First-principles data

DFT (PBE) predicts that YSc2InN4 (yttrium scandium indium nitride) [P4mm] (P = 5 GPa) has a volume per atom of 12.4 Å3/atom.
DFT (PBE) gives Zn5S3Se2 [Cm] a volume per atom of 21.5 Å3/atom.